Calculated properties

When Ag2In2S3Se3Zn2 (space group P1) is calculated with r²SCANh, the E_mix (ref. AgZnInS3 and AgZnInSe3, both Cm) is 3.863 meV per atom.